DFT results

Formula  Case  Theory  Remark  log10 θeq of the intact molecule at 250 °C, neglecting reactions
amorphous SiO2 with 4.1 OH per nm²  bis(cyclopentadienyl)cobalt adsorbed on a full inhibitor layer of (dimethylamino)trimethylsilane (bound by SiMe3(NMe2) + H* → SiC3H9* + C2H7N; 2.8 per nm²), 1.45 nm² cell, gas at 10 Pa  transition-state theory on optB88-vdW//r2SCAN+rVV10  not checked against measurements; one patch of a glass that a learned potential made; the slab has a lower form; with estimated vibrations  -6.2